amorphous SiO2 with 4.1 OH per nm², MoO2Cl2 adsorbed on a full inhibitor layer of 1,3-dimethylimidazol-2-ylidene (bound by IMe + H* → C5H9N2*; 0.7 per nm²), 1.45 nm² cell | rev-vdW-DF2//r2SCAN+rVV10 (remark: not checked against measurements; includes a rearrangement of the surface; one patch of a glass that a learned potential made; the slab has a lower form) | adsorption energy for molecular (undissociated) adsorption, negative if favorable -1.26 eV